We ran DFT (r2SCAN) on Be₄CdS₂Se₃ (Imm2) (remark: doubtful) and found that its directionally averaged hole effective mass (harmonic mean) is 0.582 m₀.